r2SCAN meta-GGA run on Cr1 K1 P2 S7 (space group C2) finished: me* = 4.00 mₑ
r2SCAN meta-GGA run on B2 Co1 Hf2 (space group Cmmm) finished: mean imaginary dielectric constant ε₂ due to interband transitions at wavelengths of 800 to 2500 nm = 21
r2SCAN shifted to the HSE06 gap run on Ca3 Na2 O10 Si3 (space group C2/c) finished: energy at which direct absorption first reaches 1 per micrometre = 6.84 eV, calculated excess of the optical onset over the energy gap = 0.61 eV, energy at which direct absorption first reaches 10 per micrometre = 7.61 eV, 589 nm absorption coefficient due to k-conserving transitions = 0.00 per μm, limiting efficiency of a 0.5-micrometre-thick solar cell based on the direct absorption spectrum = 0.0 %
r2SCAN+U run on SrCrAmO4 (space group I4mm) finished: in-plane electron effective mass m*ab = 44 mₑ
r2SCAN meta-GGA run on Al4 Ca2 Cu1 Pt3 (space group P4̄m2) finished: width of the hyperbolic region = 0.00 eV, mean imaginary dielectric constant ε₂ due to interband transitions at wavelengths of 800 to 2500 nm = 50
r2SCAN+rVV10 run on RbTlSe (space group P21/m) finished: calculated direct gap Eg,dir with spin-orbit coupling included = 1.77 eV
r2SCAN meta-GGA run on C3 Cr1 La2 Mo1 (space group Cm) finished: modulus of the chromium nuclear quadrupole coupling e²Qq/h = 27.3 MHz, highest-frequency Cr NQR line = 14.3 MHz
r2SCAN meta-GGA run on La4 N1 O3 (space group Cmmm) finished: elastic stiffness C11 = 214 GPa, elastic stiffness C12 = 73.3 GPa, elastic stiffness C13 = 107 GPa, elastic stiffness C22 = 254 GPa, elastic stiffness C23 = 73.8 GPa, elastic stiffness C33 = 219 GPa
r2SCAN meta-GGA run on ordered NiGe₀.₅Si₀.₅ (space group P2₁/m) finished: average Bader charge of Ni = -0.34 e, average Bader charge of Ge = 0.17 e, average Bader charge of Si = 0.51 e
HSE06 hybrid DFT run on Br6 Ca1 Mn1 Tl2 (space group R3̄) finished: calculated minimum vertical gap between the valence and conduction bands = 4.59 eV, calculated E_gap with SO coupling = 4.25 eV
r2SCAN + SOC run on Fr2MgH4 (space group I4/mmm) finished: valence-band spin splitting = 0.00 meV, coefficient α of the SOC-induced valence-band spin splitting = 0.00 eV Å, conduction-band spin splitting Δc = 0.00 meV, spin-splitting coefficient α for conduction electrons = 0.00 eV Å
r2SCAN meta-GGA run on Mo1 Ni14 Pt1 (space group Amm2) finished: calculated electronic band gap = 0.0 eV